At the level of a mean-field microkinetic model on optB88-vdW//rev-vdW-DF2 (worse than guessing on published processes), thermal ALD of Mo on Mo(111) from MoO2Cl2, then Si2H6 (doses: 10 Pa for 2 s then 100 Pa for 10 s, with 5 s purges) (remark: this model missed its lab check; some by-products' volatility is assumed; a real surface may go on oxidising; no growth of Mo, with solid SiO2 favoured; that may be false, as this functional puts deposition too far uphill) shows a net Mo GPC at 100 °C of 0.00 atoms/nm², a net Mo GPC at 200 °C of 0.00 atoms/nm², a net Mo GPC at 300 °C of 0.00 atoms/nm² and a net Mo GPC at 400 °C of 0.00 atoms/nm².
At the level of a mean-field microkinetic model on rev-vdW-DF2 (worse than guessing on published processes), MoF<sub>6</sub>→SiH<sub>4</sub>→H<sub>2</sub> thermal ALD of MoSi<sub>2</sub> on Mo/Si-terminated tetragonal MoSi<sub>2</sub> (110) (doses: 10 Pa for 2 s then 100 Pa for 10 s then 100 Pa for 10 s, with 5 s purges) (remark: this model missed its lab check; some by-products' volatility is assumed; saturation is unsure, as dense layers rebuild the surface; by-products leave only because the model's crowding weakens their binding; self-limited growth; the amount may depend on the film's assumed reach) shows a net Mo GPC at 400 °C of 10 atoms/nm² and a net Si GPC at 400 °C of 20 atoms/nm².